Benchmark for Mo3Fe3C (Fd-3m)

Lattice constant a
- expt.: 11.1 Å (E9_3)
- calculated, DFT-PBE: 11.03 Å